DFT results

a Rb₂NaIrBr₆(101̄0) slab (P3̄m1) (d_slab = 12.7 Å) was studied in r2SCAN meta-GGA, where its surface energy σ equals 0.11 J/m².

Within BEEF-vdW, a Li₃Ba₂TaN₄(001) slab (C2/c) (d_slab = 14.4 Å) (remark: doubtful: it includes the strain energy of another functional's geometry) is found to have a surface energy σ of 0.89 J/m².